First-principles data

orthorhombic TlF in No. 63 / GGA-PBE / E_form -1.73 eV per atom; vs experiment: TlF (Pbcm): formation enthalpy -324.7 kJ/mol (298 K)